Simulation summary

When the RhTa5 (110) surface [P4/mmm] (thickness t = 4.6 Å) is calculated with r²SCAN+D3(BJ)-ATM, the surface energy γ is 2.88 J/m2.

We ran DFT-r2SCAN on the Co2IrTi3 (101) surface [P4/mmm] (thickness t = 8.4 Å) (remark: doubtful: it includes the strain energy of another functional's geometry) and found that its surface energy γ is 2.56 J/m2.

When the Zn6Pt3Ba2 (10-10) surface [P-62m] (thickness t = 20.3 Å) is calculated with DFT-HSE06 (remark: doubtful: it includes the strain energy of another functional's geometry), the surface energy γ is 0.67 J/m2.

When the AlMoTi2 (110) surface [P4/mmm] (thickness t = 9.1 Å) is calculated with DFT-PBEsol, the surface energy γ is 2.31 J/m2.